Calculated properties

Task: estimate the r2SCAN+rVV10 result for the short-circuited Rh/PbTiO3/Rh heterostructure (tetragonal P4mm film, all layers (001)-oriented) (16 cation planes thick, ending in TiO2 below and PbO above, fcc Rh strained to fit the film, abrupt single-domain model, polarized toward the top interface, at the interface that the polarization points toward) (remark: not checked against measurements).
Answer: areal density of contacts from the film's Pb to the electrode's Rh 6.6 per nm², shortest length of contacts from the film's Pb to the electrode's Rh 2.65 Å and mean length of contacts from the film's Pb to the electrode's Rh 2.65 Å

Q: What does LC-ωPBE-D3(BJ)/SMD//B3LYP-D4 with no outer waters give for C6H5O3⁻ binding to [Ce(H2O)8]³⁺ in water to give [Ce(C6H5O3)(H2O)6]²⁺ with release of 2 H2O (ligand, in any protonation state: maltolate) (remark: the same calculation in ωB97M-V/SMD missed its lab check; the method's mean absolute error on like measurements is 10.4 log units)?
A: The log10 of the binding constant at 25 °C is 15.5.

Q: What does ωB97M-V/C-PCM//B3LYP-D4 give for Si–O bond scission in Si(OSiH3)2(CH3)–OSiH3 (low-k SiCOH cluster model) by HF together with H3O⁺ in water (3 further explicit waters, etchant at 1 mol/L, its parts already together, associative path) (remark: this method missed its lab check; in ωB97M-V/SMD it lies below a neighboring minimum, so is no barrier from that side)?
A: The Gibbs energy of the second transition state relative to the separated reactants (H transfer, 25 °C) is 90.1 kJ/mol and the Gibbs energy of the third transition state relative to the separated reactants (Si-O breaks, 25 °C) is 64.5 kJ/mol.

Task: estimate the r2SCAN on HSE06 geometries result for Ga on Si's site next to interstitial O in 4H-SiC (P63mc) (4H polytype, charge 0, spin 1/2, on the quasi-cubic site of Si, about Cs symmetry, nucleus: O with 1 C at 1.35 Å, 1 Si at 1.65 Å and 1 Ga at 2.01 Å, part of the defect, 1.35 Å from the atom with the most spin).
Answer: quadrupole coupling eQVzz/h of ¹⁷O 8.01 MHz and net spin on the atom (in its Voronoi cell) 0.095 electrons